BiVLu2O8 (space group I-4)
functional: r2SCAN+rVV10
remark: doubtful: it includes the strain energy of another functional's geometry
alloy formation enthalpy from the I41/a parent compounds LuVO4 and LuBiO4: 28.62 meV/atom